Formula & Case & Functional & Remark & Bader charge of Ga (ground state) [e] & Bader charge of Ga (with the core hole, counting its charge) [e] \\
\hline
amorphous InGaZnO$_{4}$ with a surface OH density of 6.9 nm⁻² & surface Ga atom (bonded to 3 O, and to N of the adsorbate; 1.0 Å below the adsorbate-free surface's top heavy atom) beside reacted Zr(NEtMe)4 (turned into C12H33N4Zr (with H from the slab, on Ga and O)), coverage 0.43 × 10¹⁴ cm⁻² & r²SCAN on r²SCAN+rVV10 geometries & one small patch, and a learned potential made the glass; the surface is metastable, as it has a lower form; other products may be lower & 1.83 & 2.20 \\